Compound & Symmetry & System & Theory & Theoretical band gap E$_g$ [eV] \\
\hline
tin antimonide & - & (100) surface slab, thickness ~9 Å, Al replacing the outermost Sn atoms & PBE & 0.0 \\
rhombohedral ordered Si$_{0.5}$Sn$_{0.5}$(0001) surface & R$\bar{3}$m, rhombohedral & H-terminated 6.9 Å slab & PBE+D3 & 0.9 \\
rhombohedral ordered ZnS$_{0.5}$Se$_{0.5}$(11$\bar{2}$0) surface & R3m, rhombohedral & 7.8 Å thick layer & HSE06@PBE & 3.3 \\
Fe2CoPt & Cmcm & (001) surface, 8.1 Å film & r2SCAN & 0.0 \\